Simulation summary

CO2 (Pbcn) by r2SCAN0 → calculated minimum direct band gap 9.469 eV
In3Cu5Ni4 (P3m1) by DFT-r2SCAN → average volume per atom 13.2 Å3/atom
Pt5Cr3 (P4/mmm) by DFT-HSE06 → average volume per atom 14.9 Å3/atom
Co4AsP3O4 (Cm) by PET-MAD-S 1.6 (machine-learned potential) (remark: without LO-TO splitting) → top zone-centre optical mode 693 cm-1
P4SO6 (P2_1/c) by DFT (LDA) → directional harmonic mean hole mass ⟨1/m_h*⟩⁻¹ 1.057 m_e
WLa2O6 (C2/m) by PET-OMat-S (machine-learned potential) → lowest Γ-point phonon frequency excluding acoustic modes (imaginary reported as negative) 41.28 cm-1
Co3Mn2Si (Cmmm), under biaxial strain of -1.5% in the (001) plane by DFT-PBEsol → average volume per atom 10.8 Å3/atom
CrCa2O4 (I4/mmm), ISPIN = 1 by RPA@r2SCAN (remark: doubtful: it includes the strain energy of another functional's geometry) → E − E(FM start) 323.9 meV per Cr atom
Pb4ZnSe5 (R-3m) by GFN1-xTB (tight binding) (remark: without LO-TO splitting) → top zone-centre optical mode 189 cm-1
HgGaAlSe3Te (P1) by DFT-PBEsol → bulk elastic modulus 35 GPa
PbClI (P4/nmm) by rev-vdW-DF2 → calculated band gap E_g 2.56 eV
Sn3Pb3S2Se4 (P-3m1) by DFT-PBEsol (remark: without LO-TO splitting) → top zone-centre optical mode 225 cm-1
NiPt2CoW2 (P4mm) by MACE-MPA-0 (machine-learned potential) → bulk elastic modulus 278 GPa
Ti2MoN3 (Immm) by DFT (LDA) → average DOS within approximately ±0.2 eV of the Fermi level 0.446 states/eV per atom
AuCoBa2N (P4/mmm), (001) in-plane biaxial strain of +1%, no out-of-plane cell relaxation by MGGAC → calculated band gap E_g 0.00 eV
KInS2 (Pna21), +1% biaxial strain in the (100) plane by DFT-PBEsol → ΔE vs. the undeformed cell 1.018 meV per atom, average in-plane normal stress (+ tensile, − compressive) 0.617 GPa
Nb2NiLaO7Br (P4/mmm) by DFT-r2SCAN → average volume per atom 14.6 Å3/atom
Ni3IrV4 (R-3m), P = 6 GPa by DFT-r2SCAN (remark: doubtful) → average volume per atom 12.2 Å3/atom
BiIn5Ag2Ni2 (P3m1), under biaxial strain of +3% in the (0001) plane by DFT-HSE06 → calculated band gap E_g 0.00 eV
AuW4GeC2 (P-6m2) by DFT-HSE06 → bulk elastic modulus 262 GPa
NiFe2B (I-4), +1% strain along the [001] axis, no transverse cell relaxation by DFT-HSE06 → calculated band gap E_g 0.00 eV
AlAgY (Imm2) by BLYP (remark: doubtful: it includes the strain energy of another functional's geometry) → formation energy per atom -0.50 eV per atom
PuSbTe (P4/nmm) by HSE03 → maximum local spin moment 4.981 μB
Zn7Ba2Ge (P-4m2) by DFT-PBEsol → average volume per atom 21.1 Å3/atom
FeLaCN (P4/nmm) by BLYP (remark: doubtful: it includes the strain energy of another functional's geometry) → formation energy per atom -0.60 eV per atom
RuLaGe (P4/nmm) by r2SCAN+rVV10 → formation energy per atom -0.74 eV per atom
HgRb2Cs2Sb2 (R-3m), lattice fixed to that of Cs2K2HgSb2 by DFT-PBEsol → calculated band gap E_g 0.78 eV
AlPd8 (I4/mmm), P = 1.5 GPa by DFT-r2SCAN → average DOS within approximately ±0.2 eV of the Fermi level 1.026 states/eV per atom
Cd2SeTe (R3m), lattice fixed to that of Hg2SeTe by PET-OMat-S (machine-learned potential) → single-crystal elastic constant C44 12.96 GPa, VRH Poisson's ratio 0.314, longitudinal wave velocity of the polycrystalline aggregate 3.191 km/s, polycrystalline transverse sound velocity 1.663 km/s, θ_D from elastic constants 171.2 K
Ag3InP2O8 (C2/m), +3% biaxial strain in the (001) plane by DFT (LDA) → directional harmonic mean hole mass ⟨1/m_h*⟩⁻¹ 2.211 m_e
Sn3GeO8 (Immm) by DFT-HSE06 → maximum distance from O to its first-shell neighbors 2.076 Å
Ga2RuZr6 (P-62m) by DFT-PBEsol → average volume per atom 19.6 Å3/atom